DFT results

- unpassivated a-HfO2 slab without adsorbates, reaction Hf(OtBu)4 → Hf(OtBu)3* + OtBu* (Hf(OtBu)4 = tetrakis(tert-butoxo)hafnium), surface cell area 1.19 nm², p = 10 Pa: transition-state theory on HSE06-D3(BJ)//r2SCAN+rVV10 (remark: r2SCAN+rVV10 missed its lab check on sticking probabilities; crowded by its periodic images; one patch of a glass that a learned potential made) activation energy of the reaction from the adsorbed state, from the local Arrhenius slope at 250 °C 0.47 eV, log10[k(250 °C)/s⁻¹] for the adsorbed precursor state reacting 8.0, log10 of the reverse rate constant in s⁻¹ at 250 °C 6.5, log10 of the forward rate per site in s⁻¹ at 250 °C, ignoring the reverse reaction 4.0